First-principles data

Formula	Case	Theory	Remark	Vertical ionization energy from occupied level 27 (counted from the HOMO, degenerate levels as one) [eV]
gaseous Si(CH2SiMe3)(OMe)3	name: trimethoxy(trimethylsilylmethyl)silane	G0W0@ωB97X-D3(BJ)//ωB97X-D3(BJ)	not checked against measurements	31.6